Within transition-state theory on r2SCAN+rVV10, an isolated W adatom on Ru(0001) covered with 0.25 ML of S (remark: not checked against measurements; the added element's arrangement is assumed; the prefactor is assumed, and may be tenfold off) is found to have a hop frequency per pathway in the easiest direction at 25 °C of 2.1e-05 s⁻¹, a hop frequency per pathway in the easiest direction at 100 °C of 0.084 s⁻¹, a hop frequency per pathway in the easiest direction at 250 °C of 1200 s⁻¹ and a hop frequency per pathway in the easiest direction at 400 °C of 250000 s⁻¹.
the Mo adatom on pseudomorphic 2 ML Co/Cu(100) was studied in transition-state theory on RPBE with PBEsol's prefactor (remark: not checked against measurements; functionals disagree on its spin; the added element's arrangement is assumed), where its hop frequency per pathway in the easiest direction at 25 °C equals 310 s⁻¹, its hop frequency per pathway in the easiest direction at 100 °C equals 28000 s⁻¹, its hop frequency per pathway in the easiest direction at 250 °C equals 4.7e+06 s⁻¹ and its hop frequency per pathway in the easiest direction at 400 °C equals 8.2e+07 s⁻¹.
a single Cu atom adsorbed on W(110) precovered with a (2×1) half monolayer of O in threefold hollows was studied in transition-state theory on rev-vdW-DF2 with r2SCAN+rVV10's prefactor (remark: the same calculation in r2SCAN+rVV10 missed its lab check on barriers), where its hop frequency per pathway in the easiest direction at 25 °C equals 4.5e+06 s⁻¹, its hop frequency per pathway in the easiest direction at 100 °C equals 6.3e+07 s⁻¹, its hop frequency per pathway in the easiest direction at 250 °C equals 1.3e+09 s⁻¹ and its hop frequency per pathway in the easiest direction at 400 °C equals 6.7e+09 s⁻¹.
Cu/Mo(110) (single adatom, 1.5% biaxial compression) was studied in transition-state theory on RPBE with r2SCAN+rVV10's prefactor (remark: not checked against measurements), where its hop frequency per pathway in the easiest direction at 25 °C equals 4.3e+08 s⁻¹, its hop frequency per pathway in the easiest direction at 100 °C equals 2.1e+09 s⁻¹, its hop frequency per pathway in the easiest direction at 250 °C equals 1.3e+10 s⁻¹ and its hop frequency per pathway in the easiest direction at 400 °C equals 3.4e+10 s⁻¹.
a lone Mo adatom on the Zn-alloyed Ta(110) surface, with Zn in 25% of top-layer sites was studied in transition-state theory on r2SCAN+rVV10 (remark: not checked against measurements; the added element's arrangement is assumed), where its hop frequency per pathway in the easiest direction at 25 °C equals 5.2e-09 s⁻¹, its hop frequency per pathway in the easiest direction at 100 °C equals 9.1e-05 s⁻¹, its hop frequency per pathway in the easiest direction at 250 °C equals 6.2 s⁻¹ and its hop frequency per pathway in the easiest direction at 400 °C equals 3000 s⁻¹.
a lone Mo adatom on the Ag-alloyed Co(0001) surface, with Ag in 25% of top-layer sites was studied in transition-state theory on RPBE (remark: not checked against measurements; functionals disagree on its spin; the added element's arrangement is assumed), where its hop frequency per pathway in the easiest direction at 25 °C equals 1.5e-08 s⁻¹, its hop frequency per pathway in the easiest direction at 100 °C equals 0.00021 s⁻¹, its hop frequency per pathway in the easiest direction at 250 °C equals 11 s⁻¹ and its hop frequency per pathway in the easiest direction at 400 °C equals 4700 s⁻¹.